[MACE-MPA-0 (machine-learned potential)] lithium silver silicide (LiAg2Si) (Fm-3m): lowest zone-centre optic mode frequency (negative when imaginary) = 92.61 1/cm